When trigonal Ti5Ir7 (P-3m1, trigonal) (in the unit cell of Ti5Co7) is calculated with r2SCAN-L, the density of states within about 0.4 eV of the Fermi level is 0.871 states/eV per atom.

When D1a MoNi4 is calculated with DFT-LDA, the formation energy is -0.13 eV per atom.

We ran HSE06 hybrid DFT on orthorhombic Mg6Zn4CdSi (Cmmm, orthorhombic) and found that its formation energy is -0.01 eV per atom.

We ran DD-r2SCANH on monoclinic ordered Hf0.5Zr0.25Ti0.25O2 (C2/m, monoclinic) (+1% (001) biaxial strain) and found that its theoretical smallest direct gap is 4.564 eV.